Calculated properties

compound  symmetry  system  functional  theoretical bandgap [eV]  lab value
hexagonal tungsten silicide  P6222  -  hybrid DFT (HSE06)  0.38  WSi2 (hexagonal, P6222): band gap 0.4 eV (film, resistivity vs temperature)
CSnTa2  R-3m  -  r2SCAN+SOC  0.00  -
BiGaInN  Pmn21  on the lattice of InGaNSb  DFT (PBEsol)  0.00  -
aluminium monoxycarbide  R-3m  +2.25% biaxial strain in the (10-10) plane, other dimensions held  PBE0  2.18  -